| formula | symmetry | case | functional | tensile stress (true) at 14.3% extension [GPa] | tensile stress (true) at 15% extension [GPa] | tensile stress (true) at 15.6% extension [GPa] |
|---|---|---|---|---|---|---|
| AlN (aluminum nitride) | P6$_{3}$mc, No. 186 | ordered Sc-for-Al substitution (1 per 8 Al sites), WZ structure, P3m1 Al$_{7}$ScN$_{8}$ cell, charge state q = 0, tension ∥ [0001], other σ$_{ij}$ = 0 | RPBE | 30.2 | 30.0 | 29.7 |